First-principles data

| Compound | Case | Theory | Remark | E_c (intrinsic, max. path slope, forward) [MV/cm] | E_c (intrinsic, max. path slope, backward) [MV/cm] |
|---|---|---|---|---|---|
| polar orthorhombic (Pca21) ZrO2 with Ce on 12.5% of the cation sites, with the dopants filling adjacent cation planes in turn, normal to the polar phase's a axis | stress-free, Zr28Ce4O64 cell, uniform polarization reversal through the tetragonal structure | DFT (LDA) | the same calculation in r2SCAN+rVV10 missed its lab check; real films switch at far lower fields | 7.8 | 7.8 |
| polar orthorhombic HfO₂ (space group Pca2_1) with 3.12% of the cations replaced by Lu and 3.12% by Ta | stress-free boundary conditions, one quasirandom Hf₃₀LuTaO₆₄ simulation cell, whole-cell polarization switching that swaps polar and spacer layers | DFT (LDA) | the same calculation in r2SCAN+rVV10 missed its lab check; another path to the same state is lower; real films switch at far lower fields | 20.7 | 20.9 |
| polar orthorhombic ZrO₂ (space group Pca2_1) with 3.12% of the cations replaced by Sc and 3.12% by Nb | stress-free, single Zr₃₀ScNbO₆₄ special quasirandom structure, collective polarization reversal through the nonpolar tetragonal intermediate | r2SCAN+rVV10 | this method missed its lab check; real films switch at far lower fields | 10.5 | 10.7 |
| polar orthorhombic HfO₂ (space group Pca2_1) with 3.12% of the cations replaced by Sc and 3.12% by Ta | stress-free, single Hf₃₀ScTaO₆₄ special quasirandom structure, collective polarization reversal through the Pbcm intermediate with oxygen crossing the cation planes | DFT (LDA) | the same calculation in r2SCAN+rVV10 missed its lab check; real films switch at far lower fields | 18.3 | 18.3 |
| wurtzite GaN co-doped with Ca (4.17% of cation sites) and Hf (4.17% of cation sites) | zero pressure, single Ga₄₄Ca₂Hf₂N₄₈ SQS realization, uniform (no nucleation or domain walls) switching through the layered hexagonal structure | DFT (LDA) | the same calculation in r2SCAN+rVV10 missed its lab check; real films switch at far lower fields | 35.8 | 34.8 |
| polar orthorhombic (Pca21) Hf0.5Zr0.5O2 with Ce on 6.25% of the cation sites | (111) film at +2% biaxial strain, one quasi-random Hf15Zr15Ce2O64 cell, uniform polarization reversal with oxygen crossing the cation planes, through Pbcm | r2SCAN+rVV10 | this method missed its lab check; real films switch at far lower fields | 15.5 | 15.9 |
| polar orthorhombic ZrO₂ (space group Pca2_1) with 6.25% of the cations replaced by Al and 6.25% by Ta | stress-free boundary conditions, one quasirandom Zr₂₈Al₂Ta₂O₆₄ simulation cell, whole-cell polarization switching that swaps polar and spacer layers | DFT-r2SCAN | the same calculation in r2SCAN+rVV10 missed its lab check; another path to the same state is lower; real films switch at far lower fields | 7.1 | 6.5 |
| wurtzite Al0.83Sc0.17N with Lu on 8.33% of the cation sites | stress-free, one quasi-random Al36Sc8Lu4N48 cell, uniform polarization reversal through the layered hexagonal structure | r2SCAN+rVV10 | this method missed its lab check; real films switch at far lower fields | 19.0 | 18.6 |
| polar orthorhombic (Pca21) HfO2 | (101) film at +2% biaxial strain, uniform polarization reversal through the tetragonal structure | DFT-r2SCAN | the same calculation in r2SCAN+rVV10 missed its lab check; real films switch at far lower fields | 13.4 | 13.6 |
| Al-doped polar orthorhombic (Pca2_1) Hf₀.₅Zr₀.₅O₂ with Al on 6.25% of cation sites, compensating vacancies on 1.56% and uncompensated vacancies on 1.56% of the O sites | stress-free, single Hf₁₅Zr₁₅Al₂O₆₂ special quasirandom structure, collective polarization reversal through the Pbcm intermediate with oxygen crossing the cation planes | DFT-PBEsol | the same calculation in r2SCAN+rVV10 missed its lab check; real films switch at far lower fields | 17.0 | 14.8 |
| polar orthorhombic (Pca21) ZrO2 with Sn on 18.8% of the cation sites | stress-free, one quasi-random Zr26Sn6O64 cell, uniform polarization reversal through the tetragonal structure | DFT-r2SCAN | the same calculation in r2SCAN+rVV10 missed its lab check; real films switch at far lower fields | 11.3 | 12.2 |
| germanium-doped ZrO₂ in the polar Pca2_1 phase, Ge on 6.25% of cation sites | biaxially strained (0%) (111) film, single Zr₃₀Ge₂O₆₄ SQS, coherent polarization reversal by exchange of the polar and nonpolar spacer layers | DFT-r2SCAN | the same calculation in r2SCAN+rVV10 missed its lab check; real films switch at far lower fields | 5.9 | 5.9 |
| germanium-doped Hf₀.₅Zr₀.₅O₂ in the polar Pca2_1 phase, Ge on 9.38% of cation sites | stress-free boundary conditions, one quasirandom Zr₁₅Hf₁₄Ge₃O₆₄ simulation cell, whole-cell polarization switching that swaps polar and spacer layers | DFT-PBEsol | the same calculation in r2SCAN+rVV10 missed its lab check; another path to the same state is lower; real films switch at far lower fields | 8.6 | 9.2 |
| HfO₂ (polar orthorhombic Pca2₁) doped with In on 6.25% of the cation sublattice and charge-balanced by vacancies on 1.56% of O sites | stress-free, single Hf₃₀In₂O₆₃ special quasirandom structure, collective polarization reversal through the Pbcm intermediate with oxygen crossing the cation planes | r2SCAN+rVV10 | this method missed its lab check; real films switch at far lower fields | 20.3 | 18.2 |
| polar orthorhombic (Pca21) Hf0.5Zr0.5O2 with Gd on 3.12% of the cation sites, Ga on 3.12% of the cation sites and compensating vacancies on 1.56% of the O sites | stress-free, one quasi-random Hf15Zr15GdGaO63 cell, uniform polarization reversal with oxygen crossing the cation planes, through Pbcm | DFT-r2SCAN | the same calculation in r2SCAN+rVV10 missed its lab check; real films switch at far lower fields | 15.6 | 15.3 |
| wurtzite AlN alloyed with Y at 33.3% of the cation sites | zero pressure, single Al₃₂Y₁₆N₄₈ SQS realization, uniform (no nucleation or domain walls) switching through the layered hexagonal structure | DFT-r2SCAN | the same calculation in r2SCAN+rVV10 missed its lab check; real films switch at far lower fields | 24.0 | 26.2 |
| polar orthorhombic (Pca21) Hf0.5Zr0.5O2 with B on 6.25% of the cation sites and compensating vacancies on 1.56% of the O sites | stress-free, one quasi-random Hf15Zr15B2O63 cell, uniform polarization reversal with oxygen crossing the cation planes, through Pbcm | DFT (LDA) | the same calculation in r2SCAN+rVV10 missed its lab check; real films switch at far lower fields | 28.9 | 21.9 |
| wurtzite Al0.67Sc0.33N with Ca on 4.17% of the cation sites and Si on 4.17% of the cation sites | stress-free, one quasi-random Al28Sc16Si2Ca2N48 cell, uniform polarization reversal through the layered hexagonal structure | DFT-PBEsol | the same calculation in r2SCAN+rVV10 missed its lab check; real films switch at far lower fields | 10.1 | 9.9 |
| HfO₂ (polar orthorhombic Pca2₁) doped with Sr on 3.12% of the cation sublattice and charge-balanced by vacancies on 1.56% of O sites | biaxially strained (-1%) (001) film, single Hf₃₁SrO₆₃ SQS, coherent polarization reversal, O-crossing path through Pbcm (cation planes traversed) | DFT-r2SCAN | the same calculation in r2SCAN+rVV10 missed its lab check; real films switch at far lower fields | 21.0 | 20.3 |
| HfO₂ (polar orthorhombic Pca2₁) doped with Pb on 3.12% of the cation sublattice and charge-balanced by vacancies on 1.56% of O sites | stress-free, single Hf₃₁PbO₆₃ special quasirandom structure, collective polarization reversal through the nonpolar tetragonal intermediate | DFT (LDA) | the same calculation in r2SCAN+rVV10 missed its lab check; the tetragonal structure is no minimum here, so the path may pass by others; real films switch at far lower fields | 15.8 | 11.0 |
| polar orthorhombic (Pca21) HfO2 with Y on 6.25% of the cation sites, Si on 3.12% of the cation sites and compensating vacancies on 1.56% of the O sites | stress-free, one quasi-random Hf29Y2SiO63 cell, uniform polarization reversal with the polar and spacer layers swapping roles | DFT-r2SCAN | the same calculation in r2SCAN+rVV10 missed its lab check; includes an atom's hop to another site; another path to the same state is lower; real films switch at far lower fields | 14.2 | 9.3 |
| wurtzite GaN co-doped with Ca (16.7% of cation sites) and Hf (16.7% of cation sites) | zero pressure, single Ga₃₂Ca₈Hf₈N₄₈ SQS realization, uniform (no nucleation or domain walls) switching through the layered hexagonal structure | DFT-PBEsol | the same calculation in r2SCAN+rVV10 missed its lab check; real films switch at far lower fields | 20.3 | 20.5 |
| wurtzite AlN with Ca on 8.33% of the cation sites and Si on 8.33% of the cation sites | (0001) film at -1% biaxial strain, one quasi-random Al40Ca4Si4N48 cell, uniform polarization reversal through the layered hexagonal structure | DFT-r2SCAN | the same calculation in r2SCAN+rVV10 missed its lab check; real films switch at far lower fields | 44.3 | 45.0 |
| ZrO₂ (polar orthorhombic Pca2₁) doped with Ca on 3.12% of the cation sublattice and charge-balanced by vacancies on 1.56% of O sites | biaxially strained (-2%) (001) film, single Zr₃₁CaO₆₃ SQS, coherent polarization reversal, O-crossing path through Pbcm (cation planes traversed) | r2SCAN+rVV10 | this method missed its lab check; real films switch at far lower fields | 15.6 | 17.6 |
| cerium-doped Hf₀.₅Zr₀.₅O₂ in the polar Pca2_1 phase, Ce on 12.5% of cation sites | stress-free, single Hf₁₄Zr₁₄Ce₄O₆₄ special quasirandom structure, collective polarization reversal through the Pbcm intermediate with oxygen crossing the cation planes | DFT (LDA) | the same calculation in r2SCAN+rVV10 missed its lab check; real films switch at far lower fields | 15.2 | 15.4 |
| wurtzite Al₀.₇₅Sc₀.₂₅N alloyed with Ga at 8.33% of the cation sites | (0001) layer under equibiaxial strain of 0%, one Al₃₂Sc₁₂Ga₄N₄₈ special quasi-random cell, domain-wall-free polarity inversion through the h-BN-like layered structure | DFT (LDA) | the same calculation in r2SCAN+rVV10 missed its lab check; real films switch at far lower fields | 25.4 | 24.8 |
| ZrO₂ (polar orthorhombic Pca2₁) doped with Gd on 6.25% of the cation sublattice and charge-balanced by vacancies on 1.56% of O sites | biaxially strained (-1%) (111) film, single Zr₃₀Gd₂O₆₃ SQS, coherent polarization reversal, O-crossing path through Pbcm (cation planes traversed) | DFT-PBEsol | the same calculation in r2SCAN+rVV10 missed its lab check; real films switch at far lower fields | 15.8 | 14.2 |
| polar orthorhombic Hf₀.₅Zr₀.₅O₂ (space group Pca2₁) | (001) film with ε_xx = ε_yy = -2% in the film plane, one Hf₁₆Zr₁₆O₆₄ SQS supercell, all polar units switched together via the tetragonal phase | DFT-r2SCAN | the same calculation in r2SCAN+rVV10 missed its lab check; real films switch at far lower fields | 15.8 | 15.7 |
| HfO₂ (polar orthorhombic Pca2₁) doped with Ca on 3.12% of the cation sublattice and charge-balanced by vacancies on 1.56% of O sites | (111) film with ε_xx = ε_yy = -1% in the film plane, one Hf₃₁CaO₆₃ SQS supercell, all polar units switched together via the tetragonal phase | DFT (LDA) | the same calculation in r2SCAN+rVV10 missed its lab check; real films switch at far lower fields | 14.3 | 12.4 |
| wurtzite Al₀.₇₅Sc₀.₂₅N alloyed with Y at 8.33% of the cation sites | zero pressure, single Al₃₂Sc₁₂Y₄N₄₈ SQS realization, uniform (no nucleation or domain walls) switching through the layered hexagonal structure | r2SCAN+rVV10 | this method missed its lab check; real films switch at far lower fields | 16.8 | 15.3 |
| cerium-doped ZrO₂ in the polar Pca2_1 phase, Ce on 18.8% of cation sites | stress-free boundary conditions, one quasirandom Zr₂₆Ce₆O₆₄ simulation cell, whole-cell polarization switching that swaps polar and spacer layers | r2SCAN+rVV10 | this method missed its lab check; real films switch at far lower fields | 5.4 | 4.5 |
| polar orthorhombic ZrO₂ (space group Pca2_1) with 12.5% of the cations replaced by In and 12.5% by Nb | stress-free, single Zr₂₄In₄Nb₄O₆₄ special quasirandom structure, collective polarization reversal through the Pbcm intermediate with oxygen crossing the cation planes | r2SCAN+rVV10 | this method missed its lab check; real films switch at far lower fields | 14.2 | 12.9 |